Calculated properties

PBEsol (partly with r2SCAN force constants) + T-matrix and Boltzmann transport run on β-Si3N4 (space group P63/m), interstitial H, charge -1, no free-carrier scattering, 1e20 defects/cm³, averaged over directions (remark: the same calculation in r2SCAN missed its lab check on dopants that give free carriers; the defect's scattering is probably a little low; this method makes the pure crystal's conductivity far too high) finished: lattice thermal conductivity (T = 300 K, boundary mean free path Λb = 20 nm) = 19.3 W m-1 K-1, lattice thermal conductivity (T = 300 K, boundary mean free path Λb = 100 nm) = 41.5 W m-1 K-1, lattice thermal conductivity (T = 300 K, boundary mean free path Λb = 1000 nm) = 78.5 W m-1 K-1
r2SCAN + T-matrix and Boltzmann transport run on AlN, As substitutional on N, charge +2, 2 unpaired electrons, no free-carrier scattering, 1e20 defects/cm³, averaged over directions (remark: this method missed its lab check on dopants that give free carriers; the defect's scattering is probably a little low; leaves out scattering by the defect's spin or reorientation; rough, as its electronic state depends on the k-points) finished: lattice thermal conductivity (T = 300 K, boundary mean free path Λb = 20 nm) = 24.1 W m-1 K-1, lattice thermal conductivity (T = 300 K, boundary mean free path Λb = 100 nm) = 42.3 W m-1 K-1, lattice thermal conductivity (T = 300 K, boundary mean free path Λb = 1000 nm) = 58.0 W m-1 K-1
PBEsol (partly with r2SCAN force constants) + T-matrix and Boltzmann transport run on 4H-SiC (space group P63mc), F substitutional on C, 4H polytype, hexagonal (h) C site, charge -1, F relaxed off the site, no free-carrier scattering, 1e20 defects/cm³, averaged over directions (remark: the same calculation in r2SCAN missed its lab check on dopants that give free carriers; from a small supercell, whose images affect the defect strongly) finished: lattice thermal conductivity at room temperature with defect scattering from the mass difference only = 412 W m-1 K-1
PBEsol (partly with r2SCAN force constants) + T-matrix and Boltzmann transport run on rutile SnO2 (space group P42/mnm), P on Sn's site, charge +1, no free-carrier scattering, 1e20 defects/cm³, averaged over directions (remark: the same calculation in r2SCAN missed its lab check on dopants that give free carriers) finished: lattice thermal conductivity at room temperature with defect scattering from the mass difference only = 33.5 W m-1 K-1
PBEsol (partly with r2SCAN force constants) + T-matrix and Boltzmann transport run on ZnInGaO4 (space group R3m), Si substitutional on Zn, ordered model, charge +2, no free-carrier scattering, 1e20 defects/cm³, averaged over directions (remark: the same calculation in r2SCAN missed its lab check on dopants that give free carriers; the defect's scattering is probably a little low; the real, disordered material conducts heat much less well) finished: lattice thermal conductivity κL at room temperature including only the force-constant perturbation of the defect = 17.5 W m-1 K-1
PBEsol (partly with r2SCAN force constants) + T-matrix and Boltzmann transport run on diamond (C), substitutional Bi atom, charge +1, no free-carrier scattering (remark: the same calculation in r2SCAN missed its lab check on dopants that give free carriers; rough, as it's largely extrapolated to long waves; from a small supercell, whose images affect the defect strongly) finished: lattice part of the thermal conductivity at room temperature with 1 × 10²¹ defects per cm³ = 78.8 W m-1 K-1
HSE06 (partly with r2SCAN force constants) + T-matrix and Boltzmann transport run on monoclinic Ga2O3, C substitutional on O, threefold (two tetrahedral Ga neighbors) O site, neutral, C relaxed off the site, averaged over directions (remark: the same calculation in r2SCAN missed its lab check) finished: κL at room temperature with 1 × 10¹⁷ defects/cm³ = 16.2 W m-1 K-1, phonon thermal conductivity at room temperature and a defect density of 1 × 10¹⁸ cm⁻³ = 16.2 W m-1 K-1, κL at room temperature with 1 × 10¹⁹ defects/cm³ = 16.0 W m-1 K-1, lattice contribution to the thermal conductivity at room temperature with 1 × 10²⁰ defects per cm³ = 14.6 W m-1 K-1, lattice part of the thermal conductivity at room temperature with 1 × 10²¹ defects per cm³ = 9.90 W m-1 K-1
r2SCAN + T-matrix and Boltzmann transport run on GaN, Fe substitutional on Ga, neutral, 5 unpaired electrons, 1e20 defects/cm³, averaged over directions (remark: this method missed its lab check; leaves out scattering by the defect's spin or reorientation) finished: lattice thermal conductivity (T = 300 K, boundary mean free path Λb = 20 nm) = 20.7 W m-1 K-1, lattice thermal conductivity (T = 300 K, boundary mean free path Λb = 100 nm) = 57.6 W m-1 K-1, lattice thermal conductivity (T = 300 K, boundary mean free path Λb = 1000 nm) = 132 W m-1 K-1
HSE06 (partly with r2SCAN force constants) + T-matrix and Boltzmann transport run on sapphire (Al2O3), Ge substitutional on Al, charge -1, no free-carrier scattering, averaged over directions (remark: the same calculation in r2SCAN missed its lab check on dopants that give free carriers; the defect's scattering is probably a little low) finished: κL at room temperature with 1 × 10¹⁷ defects/cm³ = 37.3 W m-1 K-1, phonon thermal conductivity at room temperature and a defect density of 1 × 10¹⁸ cm⁻³ = 37.1 W m-1 K-1, κL at room temperature with 1 × 10¹⁹ defects/cm³ = 35.4 W m-1 K-1, lattice contribution to the thermal conductivity at room temperature with 1 × 10²⁰ defects per cm³ = 27.1 W m-1 K-1, lattice part of the thermal conductivity at room temperature with 1 × 10²¹ defects per cm³ = 13.7 W m-1 K-1
HSE06 (partly with r2SCAN force constants) + T-matrix and Boltzmann transport run on bixbyite In2O3 (space group Ia-3), F substitutional on O, charge +1, no free-carrier scattering, 1e20 defects/cm³ (remark: the same calculation in r2SCAN missed its lab check on dopants that give free carriers; the change in the bonds probably reaches beyond the atoms calculated) finished: lattice thermal conductivity at room temperature with defect scattering from the mass difference only = 12.8 W m-1 K-1
r2SCAN + T-matrix and Boltzmann transport run on zinc-blende GaAs (space group F-43m), interstitial Fe, neutral, 2 unpaired electrons (remark: this method missed its lab check; leaves out scattering by the defect's spin or reorientation) finished: κL at room temperature with 1 × 10¹⁷ defects/cm³ = 42.5 W m-1 K-1, phonon thermal conductivity at room temperature and a defect density of 1 × 10¹⁸ cm⁻³ = 42.2 W m-1 K-1, κL at room temperature with 1 × 10¹⁹ defects/cm³ = 39.6 W m-1 K-1, lattice contribution to the thermal conductivity at room temperature with 1 × 10²⁰ defects per cm³ = 27.5 W m-1 K-1, lattice part of the thermal conductivity at room temperature with 1 × 10²¹ defects per cm³ = 12.1 W m-1 K-1
r2SCAN + T-matrix and Boltzmann transport run on diamond cubic Si (space group Fd-3m), Co on Si's site, charge -1, no free-carrier scattering (remark: this method missed its lab check on dopants that give free carriers; rough, as its electronic state depends on the k-points; its structure depends on the supercell's size) finished: κL at room temperature with 1 × 10¹⁷ defects/cm³ = 163 W m-1 K-1, phonon thermal conductivity at room temperature and a defect density of 1 × 10¹⁸ cm⁻³ = 154 W m-1 K-1, κL at room temperature with 1 × 10¹⁹ defects/cm³ = 118 W m-1 K-1, lattice contribution to the thermal conductivity at room temperature with 1 × 10²⁰ defects per cm³ = 55.9 W m-1 K-1